Calculated properties

With HSE06//r2SCAN+rVV10, we obtain for the originally bare (10-10) face of wurtzite-type ZnO after uptake of 8.9 HBr molecules per square nanometer (1.34 nm² cell) (remark: a rebuilt layer, which a real surface needn't reach) a highest occupied level of the slab's upper half (relative to vacuum) of -8.09 eV and a lowest unoccupied level of the slab's upper half (relative to vacuum) of -4.43 eV.

With r2SCAN-D4//ωB97X-D3(BJ), we obtain for ion-pair production in the gas phase (e + MoCl5(AsH3) → MoCl4(AsH3)⁺ + Cl⁻ + e) (remark: not checked against measurements) a thermochemical threshold energy at 0 K of 6.62 eV.

Calculations on the reaction of adsorbed cyclo[C(CH)CHCHCHCH] with adsorbed O to adsorbed cyclo[C(C)CHCHCHCH] and OH on Rh(111) with RPBE//rev-vdW-DF2 yield an activation barrier from the separately adsorbed reactants of 1.42 eV.

With one-shot HSE06 on r2SCAN+rVV10 orbitals and geometries, we obtain for a polar o-phase (Pca21) Hf0.5Zr0.5O2 (101) film with 8 layers of metal ions and vacuum on both sides (polar axis c, Hf and Zr in alternate planes, with 2 × (F⁻ added on the positive face and O replaced by F on the negative face) per 37 Å² cell) (remark: not checked against measurements; it may have no barrier to the lower form; only metastable) a change in ionisation energy from the bare film (from the bulk band edge, mean of both faces) of 0.06 eV.

Calculations on a Zn atom (neighbours O at 1.87, 1.87 and 2.04 Å; nearest metal Ga at 3.18 Å; 2.24 Å from the defect) at an O vacancy (charge +2; the missing O was bonded to 1 Ga and 3 Zn; nearest metals Zn at 2.2 Å, Zn at 2.4 Å, Ga at 2.7 Å, Zn at 2.9 Å and In at 3.5 Å) in amorphous indium gallium zinc oxide with an atomic ratio of In:Ga:Zn = 1:2:1 with r2SCAN (remark: such values missed their lab check; a learned potential made the glass) yield a quadrupole coupling C_Q of ⁶⁷Zn of 46.1 MHz and a field-gradient asymmetry η of 0.78.

With HSE06 (partly with r2SCAN force constants) + T-matrix and Boltzmann transport, we obtain for As-site H (H(As)) in InAs (charge +2, H relaxed off the site, like an interstitial beside a vacancy, no free-carrier scattering, 1e20 defects/cm³) (remark: the same calculation in r2SCAN missed its lab check on dopants that give free carriers; the defect's scattering is probably a little low) a mean phonon-defect scattering rate from the force-constant change alone (0.5 THz) of 0.65 ns⁻¹, a mean phonon-defect scattering rate from the force-constant change alone (1 THz) of 36 ns⁻¹, a mean phonon-defect scattering rate from the force-constant change alone (1.5 THz) of 86 ns⁻¹ and a mean phonon-defect scattering rate from the force-constant change alone (2 THz) of 89 ns⁻¹.

With transition-state theory on rev-vdW-DF2//r2SCAN+rVV10, we obtain for the reaction O-[C4H12NSi]* + AlMe2(OiPr) → O-AlMe(OiPr)* + [C4H12NSi]Me (AlMe2(OiPr) = isopropoxodimethylaluminium) at a full inhibitor layer of bis(dimethylamino)dimethylsilane (bound by SiMe2(NMe2)2 + H* → SiC4H12N* + C2H7N; 2.1 per nm²) on a-SiO2 with a surface OH coverage of 4.1 per nm² (1.45 nm² cell, gas at 10 Pa) (remark: not checked against measurements; one patch of a glass that a learned potential made; the slab has a lower form; with estimated vibrations) a log10 of the rate constant of the reaction from the adsorbed state in s⁻¹ (250 °C) of -6.8.

Calculations on the isolated neutral Ru–Ba diatomic system (lowest electronic state found, relative to the separate atoms) with scalar-relativistic Hartree-Fock (remark: not checked against measurements) yield an interaction energy (0.35 Å apart) of 9075.6 eV, an interaction energy (0.4 Å apart) of 6280.7 eV, an interaction energy (0.45 Å apart) of 4541.4 eV, an interaction energy (0.5 Å apart) of 3370.4 eV, an interaction energy (0.6 Å apart) of 1914.0 eV and an interaction energy (0.7 Å apart) of 1110.4 eV.

Calculations on the gas-phase dissociative electron attachment e⁻ + SiMe2(OH)2 → SiMe(OH)2⁻ + CH3 with r2SCAN-D4//ωB97X-D3(BJ) (remark: not checked against measurements) yield a thermochemical threshold energy at 0 K of 2.87 eV.

Calculations on a Zn atom (bonded to 4 O; 2.90 Å from the defect) at an O vacancy (charge +2; the missing O was bonded to 1 In and 2 Ga; nearest metals Ga at 1.9 Å, Ga at 2.2 Å, In at 2.3 Å, Zn at 2.8 Å and Zn at 2.9 Å) in am-InGaZnO4 with LAK on r2SCAN geometries (remark: such values missed their lab check; a learned potential made the glass) yield a quadrupole coupling C_Q of ⁶⁷Zn of -18.8 MHz.

Calculations on a Ga atom (bonded to 4 O; 3.74 Å from the defect) at an O vacancy (charge +2; the missing O was bonded to 1 Ga and 3 Zn; nearest metals Zn at 2.1 Å, Zn at 2.2 Å, Zn at 2.3 Å, Ga at 2.4 Å and Zn at 3.5 Å) in Ga-Zn-O in the amorphous phase (Ga:Zn at. ratio 1:5) with r2SCAN (remark: such values missed their lab check; a learned potential made the glass; includes a lasting rearrangement of the glass) yield a quadrupole coupling C_Q of ⁷¹Ga of 20.2 MHz and a field-gradient asymmetry η of 0.32.

Calculations on one Ar atom in a-SiOCN containing 11 at.% H (Si40O40N18C10H14 cell) (at one cell's bottleneck, in a ring of 8 Si, 1 C, 2 N and 5 O atoms, centred 2.12 Å from the nearest atom of the undisturbed glass, closest contact Ar to H 2.34 Å, at the transition state) with r2SCAN+rVV10 (remark: the glass is a bond-switching model) yield a harmonic wavenumber of the guest with the glass held still (highest mode) of 180 cm-1 and a harmonic wavenumber of the guest with the glass held still (2nd highest mode) of 160 cm-1.

Calculations on the removal of one fluorine atom from an isolated WOF4 molecule to leave WOF3 with CCSD(T)//ωB97X-D3(BJ) (remark: not checked against measurements) yield a bond dissociation energy at 0 K of 5.55 eV.

With PBE0-D3(BJ)//ωB97X-D3(BJ), we obtain for the gas-phase dissociation Hf(NMe2)3(OMe) → Hf(NMe2)3 + OCH3 (remark: not checked against measurements) a bond dissociation energy at 0 K of 5.05 eV.

Calculations on gaseous MoCl5(SMe2) (name: pentachloro(dimethyl sulfide)molybdenum) with binary-encounter-Bethe (BEB) theory on Hartree-Fock orbitals with an ωB97M-V threshold (remark: not checked against measurements; its ionization threshold is unsure; Hartree-Fock's electronic state may differ from DFT's) yield an electron-impact ionization rate coefficient (Maxwellian electrons, kT = 2 eV) of 5.8e-16 m³/s, an electron-impact ionization rate coefficient (Maxwellian electrons, kT = 3 eV) of 5e-15 m³/s, an electron-impact ionization rate coefficient (Maxwellian electrons, kT = 5 eV) of 3.5e-14 m³/s and an electron-impact ionization rate coefficient (Maxwellian electrons, kT = 10 eV) of 1.9e-13 m³/s.

With LDA, we obtain for non-polar orthorhombic (Pbcn) HfO2 with Si on 3.12% of the cation sites (stress-free, one quasi-random Hf31SiO64 cell) (remark: not checked against measurements) a shortest edge of the pseudocubic cell of 4.869 Å, a middle edge of the pseudocubic cell of 5.117 Å and a longest edge of the pseudocubic cell of 5.604 Å.

Calculations on the reaction Ti(CH3)Cl3(g) + 21/2 SiH2Cl2(g) → TiSi2(s) + SiCl3CH3(g) + 6 SiHCl3(g) + 3/2 SiCl2(g) + 15/2 H2(g) with optB88-vdW//rev-vdW-DF2 (remark: this method missed its lab check, putting depositions too far uphill) yield an electronic reaction energy of 0.95 eV, a reaction free energy with each gas at 1 bar (200 °C) of -1.22 eV, a reaction free energy with each gas at 1 bar (300 °C) of -1.60 eV and a reaction free energy with each gas at 1 bar (400 °C) of -2.00 eV.

Calculations on an O atom (neighbours Ga at 1.87 Å (which has 4 O), In at 2.14 Å (5 O), In at 2.14 Å (4 O); 2.34 Å from the defect) at an O vacancy (charge +1; the missing O was bonded to 2 In and 1 Ga; nearest metals Ga at 1.7 Å, In at 1.9 Å, In at 2.7 Å, Ga at 3.1 Å and Ga at 3.3 Å) in amorphous In-Ga oxide (In:Ga = 1:1) with r2SCAN (remark: not checked against measurements; a learned potential made the glass; this form is never the stable one in HSE06) yield an isotropic ¹⁷O hyperfine coupling of -46.7 MHz, a principal ¹⁷O hyperfine value (smallest in size) of -33.1 MHz, a principal ¹⁷O hyperfine value (middle in size) of -33.4 MHz and a principal ¹⁷O hyperfine value (largest in size) of -73.4 MHz.

With r2SCAN+rVV10, we obtain for the reaction HfCp(NMe2)3 → Hf(C5H5)(NMe2)2* + NMe2* (HfCp(NMe2)3 = (cyclopentadienyl)tris(dimethylamido)hafnium) at a full inhibitor layer of HCOOH (bound by HCOOH → CHO2* + ½ H2; 7.6 per nm²), less one molecule per cell, on clean (0001) surface of ruthenium (1.57 nm² cell) (remark: an unconfirmed saddle; the inhibitors move aside, over an unknown barrier) a Bader charge of the reacting Ru atom at the transition state of 0.07 e, a Bader charge of the reacting Hf atom at the transition state of 2.48 e and a Bader charge of the reacting N atom at the transition state of -1.12 e.

With RPBE on r2SCAN geometries, we obtain for Fe diffusing by the vacancy mechanism in CuAl2 (I4/mcm, tetragonal) (on Al's site, paired with a vacancy of Al) (remark: not checked against measurements; an upper bound; a lower path may be missing; activation energies built on it missed their lab check) a migration barrier (within the (110) plane) of 0.74 eV, a upper bound on the migration barrier (in all three dimensions) of 0.95 eV and a top of the highest hop in which the guest moves (above the lowest guest-vacancy pair) of 0.68 eV.

Calculations on the jump of one host Cu atom into a neighboring Cu vacancy in Cu2Al3 (P-3m1) (4.14 Å jump with fractional vector 0.33, 0.67, -0.68) with PBEsol (remark: not checked against measurements; the jump passes through an intermediate minimum) yield an energy barrier of 1.55 eV.

Calculations on gaseous HfCp2(NH2)2 (name: diamidobis(cyclopentadienyl)hafnium) with B2GP-PLYP-D3(BJ)//ωB97X-D3(BJ) (remark: not checked against measurements; more diffuse functions might bind the anion more; the ion is at best metastable) yield an adiabatic electron affinity of -0.70 eV and an anion vertical detachment energy of 0.08 eV.

Calculations on the band of the Ge-H stretch of GeH bonded to B, Ge and two Si (one mode per cell) at the reacting site after the step BH3(g) + H* → BH2* + H2(g) (at a surface Ge atom next to Ge) on H-covered Si(001)-2×1 (2.4 nm² cell) with rev-vdW-DF2 (remark: the product may have lower forms) yield a harmonic wavenumber of 1929 cm-1.

Calculations on ThCr2Si2-type ScCo2Si2 (r2SCAN structure) with r2SCAN + Boltzmann transport with a constant mean free path (remark: this method missed its lab check) yield an apparent carrier density from the size of the mean Hall coefficient at 295 K of 2.63 ×10²² cm⁻³ and a Hall mobility at 295 K per nm of mean free path of 1.64 cm²/(V s).

Calculations on the reaction in water of the OH⁻ anion with the silicon nitride model compound Si(NHSiH3)3-NH2 to break the Si–N bond (3 further explicit waters, etchant at 1 mol/L, associative path) with DLPNO-CCSD(T)/CBS//B3LYP-D4 plus ωB97M-V/SMD solvation (remark: this method missed its lab check; ωB97M-V's Si-N barriers are far below those from measured etch rates) yield a Gibbs energy barrier at 25 °C (largest rise from the reactants or any minimum reached first) of 59.6 kJ/mol and a log10 of the Eyring rate per bond in s⁻¹ (25 °C, 1 mol/L of etchant) of 2.3.

With ωB97X-D3(BJ), we obtain for gaseous CrBr2⁺ (quartet, cation of: chromium dibromide) a Cr-Br distance (center to ligand) of 2.200 Å and a Br-Cr-Br angle of 122 degrees.

With r2SCAN+rVV10, we obtain for the ligand transfer F* + HCl → Cl* + HF, which hands Cl to a top Ga atom (originally bonded to 5 F) on five-coordinate site of GaF3(01-12) (2.01 nm² cell) (remark: the ligand ends on another atom) a Cl-Ga distance in the product between the atoms that were meant to bond of 3.87 Å.

Calculations on the reaction Mo(MeCp)(CO)2(NO) → Mo(MeCp)(CO)(NO)* + CO (Mo(MeCp)(CO)2(NO) = dicarbonyl(methylcyclopentadienyl)(nitrosyl)molybdenum) at a full inhibitor layer of acetic acid (bound by AcOH + NH2* → C2H3O2* + NH3; 4.3 per nm²), less one molecule per cell, on a-Si3N4 with 4.3 NH2/nm² and 4.3 NH/nm² (1.16 nm² cell) with HSE06-D3(BJ)//r2SCAN+rVV10 (remark: not checked against measurements; its edge-sharing tetrahedra may be unusually reactive; one patch of a glass that a learned potential made; the slab has a lower form) yield a transition-state energy (relative to the separated reactants) of 1.09 eV, an activation barrier (from the adsorbed state) of 1.99 eV, a shift of the transition-state energy by the inhibitor (inhibited less uninhibited surface, each at its best site) of 0.82 eV, a reaction energy (from the separated reactants to the adsorbed products) of 0.45 eV and a reaction energy (from the separated reactants to the separated products) of 0.61 eV.

With PW6B95-D3(BJ)//ωB97X-D3(BJ), we obtain for the gas-phase reaction MoO2Br2 + Si(OCH3)(OSiH3)3 → MoO2(OSi(OSiH3)3)Br + CH3Br (second reactant: a molecular model of a methoxy group; surface modeled: silica) (remark: not checked against measurements) a reaction enthalpy at 298 K of -30.5 kJ/mol.

With r2SCAN, we obtain for an In atom (neighbours O at 2.09, 2.11, 2.16, 2.17 and 2.58 Å; nearest metal In at 2.90 Å; 3.7 Å from the defect) at an O vacancy holding one H (charge 0; as H on metal; the missing O was bonded to 2 In and 2 Ga; nearest metals Ga at 2.0 Å, In at 2.3 Å, Ga at 2.4 Å, In at 2.4 Å and Ga at 3.4 Å) in In-Ga-O in the amorphous phase (In:Ga at. ratio 3:1) (remark: not checked against measurements; a learned potential made the glass; it may ionize in a larger cell; this method's Ga and In couplings were 30 to 70% too small in two measured radicals; the isotropic part lacks core polarization; this form is never the stable one in HSE06) an isotropic ¹¹⁵In hyperfine coupling of 1300 MHz, a principal ¹¹⁵In hyperfine value (smallest in size) of 1247 MHz, a principal ¹¹⁵In hyperfine value (middle in size) of 1251 MHz and a principal ¹¹⁵In hyperfine value (largest in size) of 1404 MHz.

With ωB97M-V//ωB97X-D3(BJ), we obtain for the gas-phase dissociative electron attachment e⁻ + SnMe(NMe2)2 → Sn(NMe2)2 + CH3⁻ (remark: not checked against measurements) a thermochemical threshold energy at 0 K of 0.90 eV.

With CCSD(T)//PBE0-D3(BJ), we obtain for the gas-phase reaction AlF3(NH3) → AlF3 + NH3 a bond dissociation enthalpy at 298 K of 162.9 kJ/mol.